formula & case & functional & remark & strain derivative of the defect formation energy, dE_f/dε, for biaxial tension in the (001) plane, q = -1, EF at the VBM [meV/%] & slope of defect formation energy vs. tensile strain, uniaxial stress along [100], charge -1, Fermi level at the valence band edge [meV/%] \\
\hline
m-hafnium dioxide & Ba(Hf)-Vac(O), lowest-energy configuration for each charge state & r2SCAN & the supercell may bias an open shell's anisotropy; not checked against measurements & -265 & -74 \\